Simulation summary

Task: estimate the r2SCAN+rVV10 result for polar orthorhombic (Pca21) ZrO2 with La on 3.12% of the cation sites, Y on 3.12% of the cation sites and compensating vacancies on 1.56% of the O sites (stress-free, one quasi-random Zr30LaYO63 cell, uniform polarization reversal with oxygen crossing the cation planes, through Pbcm) (remark: not checked against measurements).
Answer: switching barrier Eb 123.8 meV per formula unit, reaction energy of polarization switching, E_final − E_initial, without dopant rearrangement -3.1 meV per formula unit and spontaneous polarisation along c, taken as half the switched charge 65.3 μC cm⁻²

Task: estimate the RPBE-D3//r2SCAN+rVV10 result for tBuCOOH adsorbed on β-Si3N4(0001) with 6.0 NH2 and 6.0 NH per nm² (molecularly adsorbed at 0.67 per nm²) (remark: not checked against measurements).
Answer: electronic adsorption energy ΔE_ads, exothermic negative -0.83 eV

Q: What does LAK on r2SCAN geometries give for an O atom (bonded to 1 In and 3 Zn; 3.30 Å from the defect) at an O vacancy (charge 0; the missing O was bonded to 1 In and 3 Zn; nearest metals Zn at 1.7 Å, In at 1.9 Å, Zn at 2.1 Å, Zn at 2.4 Å and Zn at 3.2 Å) in amorphous oxide of In and Zn in the atomic ratio 1:3 (remark: such values missed their lab check; a learned potential made the glass; it may ionize in a larger cell)?
A: The ¹⁷O C_Q is -2.37 MHz.

Q: What does DD-r2SCAN give for a Ni dopant on a Ga site (Ni(Ga)) in beta-gallium oxide (C2/m, #12) (Ga site surrounded by 6 O atoms averaging 2.00 Å away, m_tot(q = +1) = 0 μB, m_tot(q = 0) = 1 μB) (remark: a lower electronic state was found; such values missed their lab check)?
A: The photoluminescence linewidth at 0 K for recombination of a conduction-band electron with the defect in charge state +1 is 0.56 eV.

Task: estimate the PBE0-D3(BJ)/SMD//B3LYP-D4 with 12 explicit outer waters result for the aqueous equilibrium [TaF4(OH)(H2O)] + HF ⇌ [TaF5(H2O)2] (remark: not checked against measurements, and ωB97M-V/SMD's mean absolute error on binding constants is 1.8 log units).
Answer: log Keq at 25 °C -2.5

Task: estimate the TASK result for V_O defect in the interface region of a-HfO2 on a-InGa3Zn2O8 (site in the amorphous InGa3Zn2O8 film, 1.7 Å off interface 2, bonds to 2 gallium, 1 indium and 1 zinc) (remark: one site in one model; shallow levels aren't counted; a nearby site is lower; a lower state of another sort isn't counted; includes a wider rearrangement of the stack; a lower structure may be missing).
Answer: equilibrium charge state for EF = E_VBM of a-InGa3Zn2O8 2 e and stable charge state at the CBM of amorphous InGa3Zn2O8 0.00 e

Task: estimate the ωB97M-V without VV10//ωB97X-D3(BJ) result for gaseous InMe3(SMe2) (name: (dimethyl sulfide)trimethylindium) (remark: not checked against measurements).
Answer: mean static electronic polarisability 18.8 Å^3

Task: estimate the DLPNO-CCSD(T)/CBS//B3LYP-D4 plus ωB97M-V/SMD solvation result for the cleavage of the Si–Ge bond by aqueous F⁻ in the SiH(OH)2-GeH3 cluster model of SiGe (3 additional explicit water molecules, 1 M etchant, associative mechanism) (remark: this method missed its lab check).
Answer: ΔG(separated reactants → reactant complex) at 25 °C 16.1 kJ/mol, ΔG of TS1 for Si-F bond formation at 25 °C with respect to the separate reactants 47.4 kJ/mol, free-energy difference at 25 °C (first intermediate, an adduct, minus separated reactants) 33.6 kJ/mol, Gibbs energy of the 2nd intermediate with respect to the infinitely separated reactants at 25 °C (bond ruptured, new group attached to the centre) 0.9 kJ/mol, ΔG(TS3, H transfer) vs. separated reactants at 25 °C 15.4 kJ/mol and free energy of the product complex with respect to the isolated reactants at 25 °C -69.4 kJ/mol

Q: What does r2SCAN + transition-state theory give for interstitial H in amorphous In-Ga-Zn oxide (In:Ga:Zn = 3:1:2) (mean over sites) (remark: a learned potential made the glass; not checked against measurements; in r2SCAN it would probably ionise first at some sites)?
A: The log10 of the hop rate (s⁻¹) for the lowest-barrier H jump between metal atoms, charge state -1, 100 °C is 2.2, the log10 of the hop rate (s⁻¹) for the lowest-barrier H jump between metal atoms, charge state -1, 250 °C is 5.3 and the log10 of the hop rate (s⁻¹) for the lowest-barrier H jump between metal atoms, charge state -1, 400 °C is 7.1.

Q: What does transition-state theory on HSE06-D3(BJ)//r2SCAN+rVV10 give for the reaction [C5H9O2]* + HfCp(NMe2)3 → NMe2* + [C5H9O2]Hf(C5H5)(NMe2)2* (HfCp(NMe2)3 = (cyclopentadienyl)tris(dimethylamido)hafnium) at a full inhibitor layer of pivalic acid (bound by tBuCOOH + OH* → C5H9O2* + H2O; 3.3 per nm²), less one molecule per cell, on a-HfO2 with an OH site density of 6.7 sites/nm² (1.19 nm² slab cell, gas phase at 10 Pa) (remark: not checked against measurements; an unconfirmed saddle; one patch of a glass that a learned potential made; with estimated vibrations)?
A: The Arrhenius parameter Ea for the rate constant from the adsorbed state at 250 °C is 2.06 eV, the log k (base 10, k in s⁻¹) for the surface reaction from the adsorbed state at 250 °C is -10.3 and the log10 of the fraction of impinging molecules that react at 250 °C is -19.4.

Q: What does RPBE//rev-vdW-DF2 give for Al(N(CH3)3) adsorbed on Co(0001) (remark: the same calculation in rev-vdW-DF2 missed its lab check)?
A: The formation energy relative to Al(s), CH4(g), NH3(g) and H2(g) is 2.36 eV.

Task: estimate the r2SCAN+rVV10 result for a Ti atom (in C6H18N3Ti; bonded to 3 N, and to 2 Mo of the surface) of the adsorbed product of the step Ti(NMe2)4 → Ti(NMe2)3* + NMe2* on bare Mo(110) (coverage 0.89 per nm²) (remark: the product may have lower forms).
Answer: shortest Ti–N bond length 1.91 Å, longest Ti–N bond 2.08 Å, shortest Ti(adsorbate)–Mo(surface) bond length 2.72 Å, largest Ti(adsorbate)–Mo(surface) bond distance 3.49 Å and vertical position with respect to the top non-H surface atom prior to adsorption 2.3 Å